Compound  Functional  Remark  Result
CH2C adsorbed on Si-terminated PtSi(011) (axes b < a < c)  optB88-vdW//rev-vdW-DF2  the same calculation in rev-vdW-DF2 missed its lab check; the surface itself rearranges  formation energy (against CH4(g) and H2(g)) 2.97 eV
CCHCHCCCO adsorbed on the Rh(211) surface  optB88-vdW//rev-vdW-DF2  the same calculation in rev-vdW-DF2 missed its lab check  formation energy (against CH4(g), H2O(g) and H2(g)) 6.89 eV
SiBr3 adsorbed on the Mo(110) surface  r2SCAN+rVV10//rev-vdW-DF2  the same calculation in rev-vdW-DF2 missed its lab check; some starts fell apart, so it may be short-lived  formation energy (against HBr(g), SiH4(g) and H2(g)) -4.00 eV
C2 adsorbed on Al/Co-terminated CoAl(110)  rev-vdW-DF2  this method missed its lab check; the program warned about an electronic state  formation energy (against CH4(g) and H2(g)) 3.45 eV